Compound; Case; Functional; Remark; Work function with the adsorbate [eV]
bare Ru(0001); adsorbed product of the step WF5* → WF4* + F* (earlier: WF6 dissociates at its bond to F), coverage 0.99 per nm²; r2SCAN on r2SCAN+rVV10 geometries; the product may have lower forms; 5.45